Task: estimate the RPBE//rev-vdW-DF2 result for SiH2Cl2 on Si-terminated CoSi2(111) with 3.4 acac nm⁻² preadsorbed (1.49 nm² cell, acac: acetylacetonate) (remark: the same calculation in rev-vdW-DF2 missed its lab check on clean surfaces; the surface itself rearranges; the layer rearranges into a lower form than its reference; an adsorbed state may be short-lived; the layer has a lower arrangement that the search missed; the clean surface's cell may differ in width).
Answer: change in adsorption energy from the clean surface (positive if weaker) -0.06 eV

Q: What does RPBE//rev-vdW-DF2 give for N2O on Rh(111) in the presence of preadsorbed acac (1.9 ligands/nm²) (1.57 nm² cell, acac: acetylacetonate) (remark: the same calculation in rev-vdW-DF2 missed its lab check on clean surfaces; the clean surface's cell may differ in width)?
A: The change in adsorption energy from the clean surface (positive if weaker) is 0.19 eV.

Task: estimate the r2SCAN+rVV10//rev-vdW-DF2 result for HI adsorbed on Al-terminated RuAl(100) precovered with 5.6 I per nm² (slab cell with a surface area of 1.07 nm²) (remark: the same calculation in rev-vdW-DF2 missed its lab check on clean surfaces; an adsorbed state may be short-lived; it binds differently on the clean surface).
Answer: change in adsorption energy from the clean surface (positive if weaker) -0.18 eV

Task: estimate the optB88-vdW//rev-vdW-DF2 result for Ir(C2H4)2(O2C5H7) adsorbed on O-precovered Ir(111) at 7.4 O nm⁻² (1.61 nm² cell, acac: acetylacetonate) (remark: the same calculation in rev-vdW-DF2 missed its lab check on clean surfaces; it may split as it lands).
Answer: change in adsorption energy from the clean surface (positive if weaker) 0.81 eV

Q: What does r2SCAN+rVV10//rev-vdW-DF2 give for Mo(CO)6 adsorbed on the Cl-precovered (6.1 nm⁻²), Si-terminated (112) surface of tetragonal MoSi2 (slab cell with a surface area of 1.65 nm²) (remark: the same calculation in rev-vdW-DF2 missed its lab check on clean surfaces; the surface itself rearranges; an adsorbed state may be short-lived; the search may have missed a lower arrangement of the layer; may include a further rebuilding of the surface; it binds differently on the clean surface)?
A: The change in adsorption energy from the clean surface (positive if weaker) is 0.03 eV.

Task: estimate the r2SCAN+rVV10//rev-vdW-DF2 result for MoCl5* on Si-terminated Mo3Si(110) precovered by CH3* at 5.9 nm⁻² (slab cell with a surface area of 1.35 nm²) (remark: the same calculation in rev-vdW-DF2 missed its lab check on clean surfaces; the layer rearranges into a higher form than its reference, and a lower one may exist; it may split as it lands).
Answer: change in adsorption energy from the clean surface (positive if weaker) 1.19 eV

Q: What does rev-vdW-DF2 give for Al(CH3CH(CH2)CH3)3 adsorbed on Al/Sc-terminated Al3Sc(111) precovered with 2.5 (Cp) per nm² (slab cell with a surface area of 2.03 nm²) (remark: this method missed its lab check on clean surfaces; it binds differently on the clean surface)?
A: The change in adsorption energy from the clean surface (positive if weaker) is 0.43 eV.

Q: What does r2SCAN+rVV10//rev-vdW-DF2 give for incoming O atom adsorbed on Mo(321) with 3.0 (CH3)3CN per nm² already on the surface (slab cell with a surface area of 1.67 nm²) (remark: the same calculation in rev-vdW-DF2 missed its lab check on clean surfaces; the layer has a lower arrangement that the search missed; the search may have missed a lower arrangement of the layer; the clean surface's cell may differ in width)?
A: The change in adsorption energy from the clean surface (positive if weaker) is 0.08 eV.

Task: estimate the rev-vdW-DF2 result for NiCp(NO) adsorbed on Ni/Si-terminated NiSi(111) precovered with 7.8 Ni per nm² (slab cell with a surface area of 1.16 nm²) (remark: this method missed its lab check on clean surfaces; it binds differently on the clean surface).
Answer: change in adsorption energy from the clean surface (positive if weaker) -0.50 eV

Task: estimate the rev-vdW-DF2 result for atomic H adsorbed on Ru(0001) precovered with 1.9 cod per nm² (1.59 nm² cell, cod: 1,5-cyclooctadiene) (remark: this method missed its lab check on clean surfaces; the clean surface's cell may differ in width).
Answer: change in adsorption energy from the clean surface (positive if weaker) 0.12 eV

Q: What does optB88-vdW//rev-vdW-DF2 give for the CoCl2 adsorbate on the CoAl(110) slab with mixed Al–Co termination and a pre-existing Cl adlayer of 6.6 atoms/nm² (slab cell with a surface area of 0.91 nm²) (remark: the same calculation in rev-vdW-DF2 missed its lab check on clean surfaces; it may split as it lands)?
A: The change in adsorption energy from the clean surface (positive if weaker) is 0.94 eV.

Task: estimate the rev-vdW-DF2 result for SiH3N(CH3)2 adsorbed on Si-terminated NbSi2(10-12) with 13.7 × 10¹⁴ atoms/cm² of predeposited Si (slab cell with a surface area of 1.53 nm²) (remark: this method missed its lab check on clean surfaces; the surface itself rearranges; an adsorbed state may be short-lived; it may split as it lands; the layer has a lower arrangement that the search missed; it binds differently on the clean surface).
Answer: change in adsorption energy from the clean surface (positive if weaker) 0.75 eV

Task: estimate the optB88-vdW//rev-vdW-DF2 result for atomic H adsorbed on Al-terminated θ-CuAl2(001) precovered with 16.4 H per nm² (slab cell with a surface area of 1.83 nm²) (remark: the same calculation in rev-vdW-DF2 missed its lab check on clean surfaces; the surface itself rearranges; may include a further rebuilding of the surface; the clean surface's cell may differ in width).
Answer: change in adsorption energy from the clean surface (positive if weaker) 0.02 eV

Q: What does RPBE//rev-vdW-DF2 give for SiH4* on Si-terminated TaSi2(10-12) precovered by N(CH3)2* at 3.9 nm⁻² (slab cell with a surface area of 1.53 nm²) (remark: the same calculation in rev-vdW-DF2 missed its lab check on clean surfaces; the layer rearranges into a higher form than its reference, and a lower one may exist; an adsorbed state may be short-lived)?
A: The change in adsorption energy from the clean surface (positive if weaker) is 0.78 eV.

Task: estimate the rev-vdW-DF2 result for SiH3CH3 adsorbed on the O-precovered (12.9 nm⁻²), Si-terminated (112) surface of tetragonal WSi2 (slab cell with a surface area of 1.24 nm²) (remark: this method missed its lab check on clean surfaces; the surface itself rearranges; may include a further rebuilding of the surface; it binds differently on the clean surface).
Answer: change in adsorption energy from the clean surface (positive if weaker) -0.27 eV

Task: estimate the rev-vdW-DF2 result for the SiH3SiH2SiH2 adsorbate on the CoSi(100) slab with mixed Co–Si termination and a pre-existing Cl adlayer of 8.5 atoms/nm² (slab cell with a surface area of 1.17 nm²) (remark: this method missed its lab check on clean surfaces; the surface itself rearranges; the layer rearranges into a higher form than its reference, and a lower one may exist; an adsorbate has partly split; an adsorbed state may be short-lived; the clean surface was searched harder than the layer).
Answer: change in adsorption energy from the clean surface (positive if weaker) 3.87 eV

Task: estimate the r2SCAN+rVV10//rev-vdW-DF2 result for TaCl5* on Al-terminated Al3Ta(110) precovered by C2H5* at 5.0 nm⁻² (slab cell with a surface area of 1.4 nm²) (remark: the same calculation in rev-vdW-DF2 missed its lab check on clean surfaces; it binds differently on the clean surface).
Answer: change in adsorption energy from the clean surface (positive if weaker) 2.11 eV

Task: estimate the RPBE//rev-vdW-DF2 result for SiH3CH3 adsorbed on Si-terminated IrSi(011) (axes b < a < c) precovered with 7.6 Si per nm² (1.57 nm² cell) (remark: the same calculation in rev-vdW-DF2 missed its lab check on clean surfaces; it may split as it lands).
Answer: change in adsorption energy from the clean surface (positive if weaker) 0.06 eV

Task: estimate the RPBE//rev-vdW-DF2 result for Pt(CH3)3Cp adsorbed on Si-terminated PtSi(011) (axes b < a < c) precovered with 17.7 Pt per nm² (slab cell with a surface area of 1.58 nm²) (remark: the same calculation in rev-vdW-DF2 missed its lab check on clean surfaces; it binds differently on the clean surface).
Answer: change in adsorption energy from the clean surface (positive if weaker) -0.20 eV

Q: What does rev-vdW-DF2 give for Ni(CH2CHCH2)Cp adsorbed on Ni-terminated δ-Ni2Si(100) (axes b < a < c) precovered with 2.9 N(CH3)2 per nm² (1.05 nm² cell) (remark: this method missed its lab check on clean surfaces; it binds differently on the clean surface)?
A: The change in adsorption energy from the clean surface (positive if weaker) is 1.92 eV.

Q: What does optB88-vdW//rev-vdW-DF2 give for Ni(CH2CHCH)_ad on the NiAl(110) facet terminated by both Al and Ni and already bearing Al(CH3) at a surface density of 6.4 nm⁻² (slab cell with a surface area of 0.94 nm²) (remark: the same calculation in rev-vdW-DF2 missed its lab check on clean surfaces; the layer rearranges into a higher form than its reference, and a lower one may exist; an adsorbed state may be short-lived; it binds differently on the clean surface)?
A: The change in adsorption energy from the clean surface (positive if weaker) is 0.31 eV.

Q: What does optB88-vdW//rev-vdW-DF2 give for Ti(N(CH3)2)2Cl2 adsorbed on Si-terminated C54-TiSi2(111) precovered with 3.7 N(CH3)2 per nm² (slab cell with a surface area of 1.36 nm²) (remark: the same calculation in rev-vdW-DF2 missed its lab check on clean surfaces; it binds differently on the clean surface)?
A: The change in adsorption energy from the clean surface (positive if weaker) is 1.14 eV.